Calculated properties

| formula | symmetry | theory | result |
|---|---|---|---|
| La3Co4Ge4 | I-43m | r2SCAN | nearest-neighbour bond length d(Co–Ge) 2.36 Å; nearest-neighbour bond length d(La–Ge) 3.05 Å |
| Y3Mg3RhCu2 | P-62m, No. 189 | r2SCAN | nearest-neighbour bond length d(Mg–Rh) 2.72 Å; nearest-neighbour bond length d(Mg–Cu) 2.83 Å; nearest-neighbour bond length d(Y–Rh) 2.97 Å |